compound, symmetry, case, experiment, theory, remark, result
MgMn9Zn2O16, C2, -, -, PBE+U, -, unit-cell parameter a 8.266 Å; b lattice parameter 8.194 Å; c 9.455 Å; angle β between the conventional lattice vectors a and c 90.10 degrees
anatase TiO2, I41/amd, -3% biaxial strain in the (100) plane, "unstrained TiO2 (anatase, I41/amd): electron mass = 1 m_e (single crystal)", optB86b-vdW, -, electron band mass 0.55 m_e
trigonal MoRuN2 (molybdenum ruthenium nitride), P3m1, at 5 GPa, -, DFT-PBEsol, -, DOS near E_F (about ±0.2 eV) 0.682 states/eV per atom
tetragonal W3MoO12 (tungsten molybdenum oxide), I4mm, -1% biaxial strain in the (001) plane, -, DFT-PBEsol, -, "strain energy per atom 4.122 meV per atom; average in-plane normal stress (+ tensile, − compressive) -4.444 GPa"
TiSn2S6, -, "sheet, +2.25% biaxial strain in its plane", -, hybrid DFT (HSE06), -, E_vac − E_CBM 5.72 eV
tetragonal SrTi2ZrO6 (strontium titanium zirconium oxide), P4/mmm, at 4 GPa, -, DFT-PBE, doubtful, largest atomic spin magnetic moment 0.111 Bohr magnetons
monoclinic SrCaAl4Si4 (strontium calcium aluminum silicide), P2/m, "-3% biaxial strain in the (001) plane, other dimensions held", -, RPBE, doubtful, DOS near E_F (about ±0.2 eV) 0.091 states/eV per atom
TiSi2O6, C2, +1.6% biaxial strain in the (001) plane, -, DFT-PBEsol, -, maximum distance from Si to its first-shell neighbors 1.632 Å; strain component in the direction normal to (001) -0.377 %
monoclinic PbGeO2, Cm, -, -, DFT (LDA), doubtful, hole effective mass (harmonic mean over directions) 2.108 m_e
HfTi3AlN3, P-6m2, -, -, DFT-PBEsol, -, ΔE_f -1.64 eV atom⁻¹
tetragonal In-Ga-Bi compound In4GaBi5, I-4m2, -, -, DFT (LDA), doubtful, DOS near E_F (about ±0.2 eV) 0.092 states/eV per atom
CsCu3O2, P-3m1, -, -, DFT-PBE, -, ΔE_f -0.75 eV atom⁻¹
trigonal ZrWMo4N6 (zirconium tungsten molybdenum nitride), P3m1, +1.5% uniaxial strain along [1-100], -, DFT-PBEsol, -, V/N 10.2 Å³/atom
tetragonal Ba2FeVO6 (barium iron vanadium oxide), P4/mmm, -, -, DFT (r2SCAN), doubtful: it includes the strain energy of another functional's geometry, ΔE_f -2.62 eV atom⁻¹
monoclinic RbNa7Fe2O6 (rubidium sodium iron oxide), C2/m, -, -, PBE+U, -, "calculated E_g sampled on the k-grid (possibly larger than the full-zone gap, set to 0 when less than 0.1 eV) 1.15 eV"
cubic Ba2TiSnO6 (barium titanium tin oxide), Fm-3m, -, -, MACE-MPA-0+D3(BJ) (machine-learned potential), -, Hill shear modulus 100.1 GPa; modulus of elasticity (Hill average) 247.0 GPa; C11 278.6 GPa; C12 92.75 GPa; C44 105.2 GPa
trigonal PbCdTe2 (lead cadmium telluride), P3m1, -, -, PBE+D3(BJ)+SOC, doubtful: it includes the strain energy of another functional's geometry, ΔE_f -0.18 eV atom⁻¹
TlPbI2Br, P4/mmm, -, -, DFT-PBE, -, calculated energy band gap 1.41 eV
tetragonal CdBe2Ge2 (cadmium beryllium germanide), P4/nmm, -, -, DFT-PBE, -, ΔE_f 0.27 eV atom⁻¹
cubic ZnTe, -, -1.2% biaxial strain in the (001) plane, -, Stillinger-Weber (force field), -, "strain energy per atom 1.765 meV per atom; average in-plane normal stress (+ tensile, − compressive) -0.838 GPa"
orthorhombic CSiO4, Cmmm, -, -, DFT-PBEsol, -, electron band mass 0.44 m_e
orthorhombic ScCoSi (scandium cobalt silicide), Pnma, -1.5% uniaxial strain along [100], -, DFT-PBEsol, "doubtful: the average over energy may be far from the value at the Fermi level itself, and can even change the other way", DOS near E_F (about ±0.4 eV) 0.550 states/eV per atom
TiHfCN, P4/mmm, +1.5% biaxial strain in the (001) plane, -, DFT (r2SCAN), -, "DOS near E_F (about ±0.2 eV) 0.283 states/eV per atom; average Fermi velocity 6.966 10⁵ m/s; strain energy per atom 9.705 meV per atom; average in-plane normal stress (+ tensile, − compressive) 9.426 GPa"
hexagonal ZrN (zirconium nitride), P63/mmc, "+1.6% biaxial strain in the (0001) plane, other dimensions held", -, DFT (r2SCAN), -, "DOS near E_F (about ±0.2 eV) 0.263 states/eV per atom; strain energy per atom 11.79 meV per atom; average in-plane normal stress (+ tensile, − compressive) 9.786 GPa"